r2SCAN+rVV10 gives monoclinic Ge1 I4 Sr4 in C2/m an average Bader volume per Sr atom of 21.5 Å3, an average Bader volume per Ge atom of 51.6 Å3 and an average Bader volume per I atom of 55.0 Å3.
r2SCAN gives monoclinic Cu1 La2 O6 Pt1 in P2$_{1}$/m a 46 component of the elastic stiffness tensor in Voigt notation of -5.5 GPa.
HSE06 gives monoclinic Au1 Br4 K1 in P2$_{1}$/c a calculated direct band gap of 1.70 eV, a calculated energy gap including spin-orbit interaction of 1.68 eV and a calculated smallest direct gap including spin–orbit coupling (SOC) of 1.68 eV.
r2SCAN gives rhombohedral Ca2 Ru1 Zn3 in R$\bar{3}$m a resistivity × MFP, worst axis of 23.3 ×10⁻¹⁶ Ω m².